DFT results

amorphous In-Zn-O with In:Zn = 1:5, O atom (neighbours Zn at 2.02 Å (which has 4 O), Zn at 2.06 Å (4 O), Zn at 2.07 Å (4 O), Zn at 2.11 Å (4 O), Zn at 2.16 Å (5 O)), pristine structure from quench run 5, 1 eV line broadening, absolute energy scale set by the measured peak of ZnO; LAK with a full core hole on r²SCAN geometries (remark: such values missed their lab check; a learned potential made the glass); onset energy of the oxygen K-edge NEXAFS spectrum at the 0.25 Mb level: 532.29 eV; center of mass of the O K-edge XAS spectrum between 528 and 548 eV: 538.24 eV; position of the 1st of 2 absorption peaks at the O K edge: 534.7 eV; photon energy of O K-edge absorption peak 2 of 2: 544.9 eV
amorphous Ga-Zn-O with Ga:Zn = 1:5, O atom (of a hydroxyl; neighbours Zn at 2.06 Å (which has 4 O), Zn at 2.14 Å (5 O), Ga at 2.15 Å (5 O); H at 0.970 Å; 0.97 Å from the defect) at interstitial H (charge +1; as a hydroxyl; nearest metals Zn at 2.5 Å, Zn at 2.5 Å, Ga at 2.7 Å, Zn at 2.9 Å and Zn at 3.3 Å), 1 eV line broadening, absolute energy scale set by the measured peak of ZnO; LAK with a full core hole on r²SCAN geometries (remark: such values missed their lab check; a learned potential made the glass); onset energy of the oxygen K-edge NEXAFS spectrum at the 0.25 Mb level: 532.79 eV; center of mass of the O K-edge XAS spectrum between 528 and 548 eV: 539.01 eV; position of the 1st of 2 absorption peaks at the O K edge: 535.8 eV; photon energy of O K-edge absorption peak 2 of 2: 540.6 eV
amorphous In-Ga-Zn oxide (In:Ga:Zn = 4:1:1), O atom (neighbours In at 2.10 Å (which has 5 O), In at 2.12 Å (6 O), In at 2.16 Å (6 O), In at 2.24 Å (6 O)), defect-free, quenched sample 2, 1 eV broadening, energy scale calibrated to ZnO's measured peak; LAK with a full core hole on r²SCAN geometries (remark: such values missed their lab check; a learned potential made the glass); onset energy of the oxygen K-edge NEXAFS spectrum at the 0.25 Mb level: 531.72 eV; center of mass of the O K-edge XAS spectrum between 528 and 548 eV: 538.54 eV; position of the 1st of 4 absorption peaks at the O K edge: 533.2 eV; photon energy of O K-edge absorption peak 2 of 4: 536.7 eV; photon energy at the 3rd of 4 O K-edge absorption maxima: 539.1 eV; O K-edge XAS peak position (4th of 4 peaks): 546.6 eV
amorphous In-Zn-O with In:Zn = 1:1, O atom (of a hydroxyl; neighbours In at 2.26 Å (which has 5 O), In at 2.27 Å (6 O), In at 2.37 Å (6 O); H at 0.978 Å; 0.98 Å from the defect) at interstitial H (charge +1; as a hydroxyl; nearest metals In at 2.6 Å, In at 2.7 Å, In at 2.7 Å, In at 2.8 Å and In at 2.9 Å), 1 eV line broadening, absolute energy scale set by the measured peak of ZnO; LAK with a full core hole on r²SCAN geometries (remark: such values missed their lab check; a learned potential made the glass); onset energy of the oxygen K-edge NEXAFS spectrum at the 0.25 Mb level: 533.37 eV; center of mass of the O K-edge XAS spectrum between 528 and 548 eV: 538.91 eV; position of the 1st of 2 absorption peaks at the O K edge: 535.1 eV; photon energy of O K-edge absorption peak 2 of 2: 538.7 eV
amorphous Ga-Zn oxide (Ga:Zn = 5:1), O atom (neighbours Ga at 1.85 Å (which has 4 O), Ga at 1.87 Å (4 O), Zn at 2.00 Å (4 O)), defect-free, quenched sample 7, 1 eV broadening, energy scale calibrated to ZnO's measured peak; LAK with a full core hole on r²SCAN geometries (remark: such values missed their lab check; a learned potential made the glass); onset energy of the oxygen K-edge NEXAFS spectrum at the 0.25 Mb level: 532.75 eV; center of mass of the O K-edge XAS spectrum between 528 and 548 eV: 538.40 eV; position of the 1st of 2 absorption peaks at the O K edge: 535.8 eV; photon energy of O K-edge absorption peak 2 of 2: 539.0 eV
amorphous Ga-Zn-O with Ga:Zn = 1:1, O atom (neighbours Ga at 1.82 Å (which has 4 O), Ga at 1.93 Å (5 O), Zn at 2.01 Å (4 O); 1.91 Å from the defect) at an O vacancy (charge +2; the missing O was bonded to 2 Ga and 1 Zn; nearest metals Zn at 2.1 Å, Ga at 2.1 Å, Ga at 2.5 Å, Ga at 3.1 Å and Ga at 3.7 Å), 1 eV line broadening, absolute energy scale set by the measured peak of ZnO; r²SCAN with half a core hole (remark: such values missed their lab check; a learned potential made the glass; includes a lasting rearrangement of the glass); onset energy of the oxygen K-edge NEXAFS spectrum at the 0.25 Mb level: 532.26 eV; center of mass of the O K-edge XAS spectrum between 528 and 548 eV: 538.96 eV; position of the 1st of 3 absorption peaks at the O K edge: 536.4 eV; photon energy of O K-edge absorption peak 2 of 3: 539.6 eV; photon energy at the 3rd of 3 O K-edge absorption maxima: 541.9 eV
amorphous In-Ga oxide (In:Ga = 1:5), O atom (neighbours Ga at 1.86 Å (which has 5 O), Ga at 1.87 Å (4 O), Ga at 1.90 Å (5 O); 3.82 Å from the defect) at an O vacancy (charge 0; the missing O was bonded to 3 Ga; nearest metals Ga at 1.5 Å, Ga at 1.8 Å, Ga at 2.1 Å, Ga at 3.2 Å and Ga at 3.5 Å), 1 eV broadening, energy scale calibrated to ZnO's measured peak; r²SCAN with half a core hole (remark: such values missed their lab check; a learned potential made the glass); onset energy of the oxygen K-edge NEXAFS spectrum at the 0.25 Mb level: 533.01 eV; center of mass of the O K-edge XAS spectrum between 528 and 548 eV: 539.34 eV; position of the 1st of 4 absorption peaks at the O K edge: 535.9 eV; photon energy of O K-edge absorption peak 2 of 4: 537.6 eV; photon energy at the 3rd of 4 O K-edge absorption maxima: 540.7 eV; O K-edge XAS peak position (4th of 4 peaks): 545.0 eV
amorphous In-Ga-O with In:Ga = 1:2, O atom (neighbours Ga at 1.86 Å (which has 5 O), In at 2.01 Å (5 O), In at 2.21 Å (5 O)), pristine structure from quench run 2, 1 eV line broadening, absolute energy scale set by the measured peak of ZnO; r²SCAN with a full core hole (remark: such values missed their lab check; a learned potential made the glass); onset energy of the oxygen K-edge NEXAFS spectrum at the 0.25 Mb level: 531.48 eV; center of mass of the O K-edge XAS spectrum between 528 and 548 eV: 538.35 eV; position of the 1st of 4 absorption peaks at the O K edge: 532.6 eV; photon energy of O K-edge absorption peak 2 of 4: 534.6 eV; photon energy at the 3rd of 4 O K-edge absorption maxima: 537.8 eV; O K-edge XAS peak position (4th of 4 peaks): 540.3 eV